Simulation summary

Mn4Pt2ZnCu (C222) by SevenNet-l3i5 (machine-learned potential) -> volume 14.0 Å³/atom
LaGe4C4 (P-6m2) by PET-OMAD-S (machine-learned potential) -> energy of formation 0.73 eV/atom
Al4P2AsSb (P3m1) by PET-OMat-S (machine-learned potential) -> shear modulus (Hill average) 35.49 GPa, Young's modulus (Hill average) 90.21 GPa, elastic constant C11 110.5 GPa, elastic constant C12 42.07 GPa, elastic constant C13 36.95 GPa, elastic constant C33 139.7 GPa
CsBrCl2 (P6_3/mmc), +2% biaxial strain parallel to (0001) by TASK -> mean electron mass 3.33 m_e
InB6As7 (R3) by PET-OMat-S (machine-learned potential) -> bulk modulus 108 GPa
Co3Ag4Cu (P2/m), +0.5% biaxial strain parallel to (001) by PET-OMat-S (machine-learned potential) -> energy relative to the unstrained cell 0.429 meV/atom, mean in-plane stress, positive in tension 0.934 GPa
WMoS3Te, 2D slab, biaxial strain ε∥ = +1.6% by optB88-vdW (remark: doubtful) -> ionization energy 5.96 eV
MoTaS4 (P-6m2), -1% [0001] uniaxial strain by r2SCAN+rVV10 -> lattice constant a 3.254 Å, lattice constant c 12.21 Å, density 6.008 g/cm³, mean distance to the nearest neighbour 2.437 Å, shortest distance from Mo to its first shell of neighbours 2.422 Å, longest distance from Mo to its first shell of neighbours 2.422 Å
MoRu3Si2 (P4/mmm) by HSE12 -> computed band gap 0.00 eV
RuCoNi2Al6 (P3m1) by r²SCAN -> elastic constant C33 298.4 GPa, elastic constant C44 78.22 GPa, Poisson's ratio (Hill average) 0.277, longitudinal speed of sound in a polycrystal 6.947 km/s, transverse speed of sound in a polycrystal 3.861 km/s, elastic Debye temperature 531.4 K
PdNb2Se6, sheet by rev-vdW-DF2 -> density of states within about 0.2 eV of the Fermi level 0.211 states/eV per atom
In3GaSb4 (I212121) by GGA-PBEsol -> computed band gap 0.00 eV